Calculated properties

crystal & symmetry & method & remark & CBM effective mass [m_0] \\
\hline
tetragonal TiSi4C5 & I-4 & HLE17 & - & 1.83 \\
monoclinic PbAuCl3 & Pm & TASK & doubtful & 1.66 \\
Cs2Rb2Br3I & Cmmm & PBEsol & - & 0.36 \\
Zn2SiGeSe6 & R3 & TASK & doubtful & 0.16 \\
orthorhombic Zn3Cd2MgSe6 & Pmm2 & r2SCAN & - & 0.13 \\
trigonal BeBaPH & P3m1 & r2SCAN & - & 0.88 \\
tetragonal ZnCdSi2P4 & I-4 & HLE16 & - & 0.35 \\
trigonal Zn2BaP2 & P-3m1 & LDA & doubtful: the gap is so narrow that the bands may be inverted & 0.29 \\